DFT results

crystal & space group & system & functional & result \\
\hline
Sn$_{2}$SiGeO$_{8}$ & No. 1 & +0.8% biaxial strain parallel to (010) & DFT-PBEsol & energy relative to the unstrained structure 0.325 meV per atom; average in-plane stress (σ$_{xx}$ + σ$_{yy}$)/2 (tensile > 0) 0.366 GPa \\
CdZnAl$_{4}$O$_{8}$ & No. 8 & sheared by +3.38% between the [010] and [100] axes & SevenNet-0 (machine-learned potential) & energy relative to the unstrained structure 1.134 meV per atom; shearing stress 1.036 GPa \\
W3S5Se & Cm & +1% biaxial strain in the (001) plane & GFN1-xTB (tight binding) & energy relative to the unstrained structure 2.485 meV per atom; average in-plane stress (σ$_{xx}$ + σ$_{yy}$)/2 (tensile > 0) 2.271 GPa \\
LiFeP$_{2}$O$_{7}$ & No. 4 & -1.5% biaxial strain parallel to (001) & CHGNet 0.3.0 (machine-learned potential) & energy relative to the unstrained structure 1.411 meV per atom; average in-plane stress (σ$_{xx}$ + σ$_{yy}$)/2 (tensile > 0) -1.243 GPa \\
BaSrTi$_{2}$O$_{6}$ & No. 25 & uniaxially strained by +2.25% along [100], zero transverse strain & DFT-PBEsol & energy relative to the unstrained structure 5.397 meV per atom; σ (uniaxial, tension positive) 6.379 GPa \\
CuIn$_{2}$GeO$_{6}$ & No. 187 & +1.5% biaxial strain parallel to (11-20) & CHGNet 0.3.0 (machine-learned potential) & energy relative to the unstrained structure 0.510 meV per atom; average in-plane stress (σ$_{xx}$ + σ$_{yy}$)/2 (tensile > 0) 0.776 GPa \\
MnCo$_{7}$ & No. 123 & [100] axis strained uniaxially by +4.5% & PET-OMat-S (machine-learned potential) & energy relative to the unstrained structure 8.600 meV per atom; σ (uniaxial, tension positive) 5.567 GPa \\
moschelite (HgI) & - & [100] axis strained uniaxially by +0.75% & DFT (LDA) & energy relative to the unstrained structure 0.022 meV per atom; σ (uniaxial, tension positive) 0.036 GPa \\
Hf$_{2}$Zr$_{2}$TiN$_{5}$ & No. 71 & -2% biaxial strain parallel to (010) & PET-OMat-S (machine-learned potential) & energy relative to the unstrained structure 17.04 meV per atom; average in-plane stress (σ$_{xx}$ + σ$_{yy}$)/2 (tensile > 0) -12.53 GPa \\
PbCl$_{2}$ & - & free-standing 2D crystal, uniaxial strain ε$_{xx}$ = +1%, x ∥ shortest lattice vector & PET-OMAD-S (machine-learned potential) & energy relative to the unstrained structure 0.221 meV per atom; uniaxial stress (tension positive) 0.137 N/m \\
Co$_{2}$B & No. 140 & +1.5% biaxial strain parallel to (001) & PET-OMat-S (machine-learned potential) & energy relative to the unstrained structure 5.125 meV per atom; average in-plane stress (σ$_{xx}$ + σ$_{yy}$)/2 (tensile > 0) 6.199 GPa \\
PbSnTe2 & Pmma & +1% biaxial strain in the (001) plane, other dimensions held & DFT-r2SCAN & energy relative to the unstrained structure 2.026 meV per atom; average in-plane stress (σ$_{xx}$ + σ$_{yy}$)/2 (tensile > 0) 0.966 GPa \\
ScAl$_{3}$O$_{6}$ & No. 164 & (0001)-plane biaxial strain: -3%, cell clamped out of plane & DFT-PBEsol & energy relative to the unstrained structure 32.40 meV per atom; average in-plane stress (σ$_{xx}$ + σ$_{yy}$)/2 (tensile > 0) -18.55 GPa \\
ordered Ge$_{0.625}$Si$_{0.375}$ & No. 156 & uniaxially strained by +3.6% along [1-100], zero transverse strain & GFN1-xTB (tight binding) & energy relative to the unstrained structure 11.34 meV per atom; σ (uniaxial, tension positive) 4.151 GPa \\
NaMnBi & No. 129 & +0.75% biaxial strain parallel to (110) & PET-OMat-S (machine-learned potential) & energy relative to the unstrained structure 0.380 meV per atom; average in-plane stress (σ$_{xx}$ + σ$_{yy}$)/2 (tensile > 0) 0.274 GPa \\
AuCuSn$_{8}$ & No. 21 & -1.2% biaxial strain parallel to (100) & SevenNet-l3i5 (machine-learned potential) & energy relative to the unstrained structure 1.163 meV per atom; average in-plane stress (σ$_{xx}$ + σ$_{yy}$)/2 (tensile > 0) -0.616 GPa \\
Ta3Nb3Ga2 & Pmm2 & -3% uniaxial strain along [100], other dimensions held & PET-OMAD-S (machine-learned potential) & energy relative to the unstrained structure 15.60 meV per atom; σ (uniaxial, tension positive) -10.36 GPa \\
Co2Pd & P-3m1 & -0.75% uniaxial strain along [0001] & PET-OMat-S (machine-learned potential) & energy relative to the unstrained structure 0.645 meV per atom; σ (uniaxial, tension positive) -2.225 GPa \\
TiO$_{2}$(B) & - & [001] axis strained uniaxially by +2.4% & GFN1-xTB (tight binding) & energy relative to the unstrained structure 3.426 meV per atom; σ (uniaxial, tension positive) 4.186 GPa \\
cubic GaAs & - & [110] axis strained uniaxially by +3% & MACE-MPA-0 (machine-learned potential) & energy relative to the unstrained structure 5.457 meV per atom; σ (uniaxial, tension positive) 2.397 GPa \\
SnO & - & sheet, -2% biaxial strain in its plane & DFT-PBE & energy relative to the unstrained structure 7.976 meV per atom; mean in-plane stress (σ$_{xx}$ + σ$_{yy}$)/2 (negative in compression) -1.565 N/m \\
ZrSi$_{2}$O$_{6}$ & No. 21 & sheared by +4.5% between the [001] and [100] axes & DFT-PBE & energy relative to the unstrained structure 2.053 meV per atom; shearing stress 0.917 GPa \\
CuAu-ordered GaP$_{0.5}$As$_{0.5}$ & - & +1.6% biaxial strain parallel to (001) & GFN1-xTB (tight binding) & energy relative to the unstrained structure 3.347 meV per atom; average in-plane stress (σ$_{xx}$ + σ$_{yy}$)/2 (tensile > 0) 1.433 GPa \\
antiperovskite Ca3PbO & Pm-3m & +2% uniaxial strain along [110] & r²SCAN+rVV10 & energy relative to the unstrained structure 3.407 meV per atom; σ (uniaxial, tension positive) 2.303 GPa \\